{"compound": "Ta₃TiC₃Si(010) surface", "space_group": "Cm, monoclinic", "system": "6.1 Å film", "method": "DFT-r2SCAN", "DOS within ~0.2 eV of EF [states/eV per atom]": 0.240}